Task: estimate the hybrid DFT (HSE06) result for a Ga dopant on a Sn site (Ga_Sn) in ordered CdSn₀.₅Si₀.₅O₃ (R3) (1/4 substitution) (remark: doubtful: the k-mesh, or the interpolation on it, may be too coarse).
Answer: computed energy separation between the highest filled and lowest empty states 0.000 eV

Q: What does DFT (r2SCAN) give for Sc₅PdNi₄ (110) (P4/mmm) (6.7 Å thick film)?
A: The avg. NN distance r_NN is 2.640 Å, the film thickness t from the outermost nuclear positions is 4.601 Å and the minimum distance between any two atoms is 2.514 Å.

Task: estimate the DFT (r2SCAN) result for neutral Y on the Al site (Y_Al) (site 2 of 3) in CaY₂Al₉ (R3̄m) (48-site supercell).
Answer: average nearest-neighbor outward relaxation at the defect site 0.119 Å and maximum host-atom displacement 0.141 Å

Q: What does optB86b-vdW give for SrSnS₂ (110) (P2₁/m) (8.8 Å thick film) (remark: doubtful: it includes the strain energy of another functional's geometry)?
A: The γ_surf is 0.44 J m-2.

Q: What does HSEsol give for Ag₂PO₄ (001) (Fddd) (11.8 Å thick film)?
A: The density of electronic states g(E) within roughly 0.2 eV on either side of the Fermi level is 0.274 states/eV per atom.

Q: What does WC give for ordered NbMo₀.₅W₀.₅O₅ (P4̄m2)?
A: The enthalpy of formation is -2.43 eV per atom.

Q: What does MGGAC give for the (10-10) surface of LaPdCd (P-62m) (13.2 Å film)?
A: The computed VBM–CBM gap is 0.00 eV.

Task: estimate the DFT (PBEsol) result for B₅PAs₂Sb₂ (010) (Imm2) (3.5 Å thick film) (remark: doubtful).
Answer: work function φ 4.26 eV

Q: What does hybrid DFT (HSE06) give for Nb₅Bi (100) (Cmmm) (9.2 Å thick film)?
A: The work function φ is 4.38 eV.

Q: What does DFT (PBEsol) give for Zn substituting for Al in YAlGe (I4/mmm) (1 in 10)?
A: The ΔE_sub is -0.02 eV.

Task: estimate the AK13 result for a Cu dopant on a Zn site (Cu_Zn) in NaLiZnO₂ (P3m1) (1/9 substitution).
Answer: cell spin magnetic moment 1 μB and maximum atom-resolved spin moment 0.596 μB

Task: estimate the hybrid DFT (HSE06) result for Te substituting for As (site 1 of 4) in Ga8As5Sb3 (Pmm2) (1 in 10) (remark: doubtful: it includes the strain energy of another functional's geometry).
Answer: ΔE_sub 0.94 eV

Task: estimate the DFT (r2SCAN) result for a Sb dopant on a Si site (Sb_Si) (site 3 of 3) in Nb₅Si₃ (pentaniobium trisilicide) (Fmmm) (1/12 substitution).
Answer: a-axis lattice constant 9.365 Å, b 9.399 Å, unit-cell parameter c 11.93 Å, ⟨d⟩ from the doped site to its 9 NNs 2.712 Å and ΔV_atom/V_atom 1.923 %

Q: What does DFT (r2SCAN) give for Hf₂N₂O (010) (P2₁/m) (6.8 Å thick film)?
A: The γ_surf is 1.69 J m-2.

Q: What does DFT (PBEsol) give for a Nb dopant on a Zr site (Nb_Zr) (site 3 of 6) in Zr₆O₁₁ (Pmm2) (x_Nb = 8.33%)?
A: The cell spin magnetic moment is 0.981 μB and the maximum atom-resolved spin moment is 0.484 μB.

Q: What does DFT (PBEsol) give for Cs₂AuCuSe₂ (C2/m)?
A: The enthalpy of formation is -0.72 eV per atom.

Q: What does DFT (r2SCAN) give for the (100) surface of In4AlSb5 (I-4m2) (4.6 Å film)?
A: The computed lowest direct bandgap is 1.317 eV.

Q: What does HISS give for Co₃PdNi₆ (P2₁/m)?
A: The computed VBM–CBM gap is 0.00 eV.

Task: estimate the WC result for a Nb dopant on a Zr site (Nb_Zr) (12-fold site) in Zr₆SiSb₂ (P31m) (1/18 substitution).
Answer: density of electronic states g(E) within roughly 0.4 eV on either side of the Fermi level 0.732 states/eV per atom

Q: What does DFT (r2SCAN) give for the (10-10) surface of Al5Si (P-62m) (4.2 Å film)?
A: The work function φ is 4.17 eV.

Q: What does hybrid DFT (HSE06) give for ZrTa₂NbN₄ (110) (P4mm) (8.8 Å thick film)?
A: The computed VBM–CBM gap is 0.00 eV.

Task: estimate the DFT (PBEsol) result for a Bi dopant on a Si site (Bi_Si) in C40 chromium disilicide (1/18 substitution).
Answer: cell spin magnetic moment 0.938 μB and maximum atom-resolved spin moment 0.192 μB

Task: estimate the PET-OMat-S (machine-learned potential) result for the (110) surface of CoPdZn2 (P4/mmm) (4.1 Å film).
Answer: γ_surf 1.20 J m-2

Task: estimate the DFT (PBEsol) result for Zn₃S₂Se (110) (Cmc2₁) (7.6 Å thick film).
Answer: γ_surf 0.43 J m-2